DFT results

Crystal & Space group & Method & Result & experiment \\
\hline
tetragonal Fe₂Ni₉Sn & P4/mmm, no. 123 & DFT (r2SCAN) & Vzz at the Fe nucleus -0.01 ×10²¹ V/m²; Vzz at the Sn nucleus 2.50 ×10²¹ V/m²; tin electric field gradient (EFG) asymmetry parameter 0.00 & - \\
tetragonal FrLiMgTe₂ & I-4m2, no. 119 & r²SCAN+rVV10 & in-plane (ab) electron effective mass 0.37 m0; electron effective mass along c 0.43 m0 & - \\
Sr6Pd2Cu & C2/m & r²SCAN+rVV10 & Cu NQCC (absolute value) 2.80 MHz; position of the highest-frequency peak in the copper NQR spectrum 1.41 MHz & - \\
tetragonal Hf₅Co₂Pt & I4/mcm, no. 140 & DFT (r2SCAN) & first-neighbor distance r(Co–Co) 2.48 Å; Hf–Co nearest-neighbor distance 2.57 Å; Hf–Pt nearest-neighbor distance 2.83 Å & - \\
orthorhombic CsAg₂TaS₄ & Ama2, no. 40 & r²SCAN+rVV10 & electron density-of-states effective mass 5.9 m0; conduction-band effective DOS at room temperature 3.6e+20 cm^-3; energy difference between the first and second conduction bands 0.00 eV; hole effective mass mp* 1.8 m0; mh* (DOS) 5.4 m0; effective density of states at the valence band edge at room temperature 3.2e+20 cm^-3 & - \\
CaPt2Si2 & I4/mmm & DFT (r2SCAN) & DOS at the Fermi level 0.38 per eV per atom & - \\
Li3Ni2CoO6 & C2/m & r²SCAN+U & separation of the two highest valence bands in the VBM spin channel 0.27 eV & - \\
hexagonal PbTe (lead(II) telluride) & P6₃/mmc, no. 194 & r²SCAN+rVV10 & in-plane (ab) electron effective mass 0.28 m0; electron effective mass along c 0.066 m0 & PbTe (halite, Fm-3m): electron mass 0.21 m_e (density-of-states) \\
orthorhombic C₆H₂Cl₂INO₂ & Pnma, no. 62 & r²SCAN+rVV10 & average QTAIM charge of C 0.07 e; average QTAIM charge of H 0.13 e; average QTAIM charge of O -0.46 e; average QTAIM charge of N 0.41 e; average QTAIM charge of I 0.26 e; average QTAIM charge of Cl -0.21 e & - \\
orthorhombic La₃PtCu₃ & Imm2, no. 44 & DFT (r2SCAN) & optical reflectivity R at 450 nm 48 %; optical reflectivity R at 550 nm 47 %; optical reflectivity R at 633 nm 56 %; optical reflectivity R at 650 nm 58 % & - \\
monoclinic Na₂Sr₃ZrO₆ & C2/m, no. 12 & DFT (r2SCAN) & Zr–O nearest-neighbor distance 2.16 Å; Sr–O nearest-neighbor distance 2.43 Å; Na–O nearest-neighbor distance 2.51 Å & - \\
triclinic C₅H₁₂MnN₂O₉ & P-1, no. 2 & r²SCAN+U+rVV10 & number of electrons in occupied 2p states per N atom 3.2; occupied N 2p band centre relative to the VBM -5.90 eV; number of electrons in occupied 1s states per H atom 0.4; occupied H 1s band centre relative to the VBM -7.92 eV; number of electrons in occupied 3d states per Mn atom 5.2; occupied Mn 3d band centre relative to the VBM -1.96 eV & - \\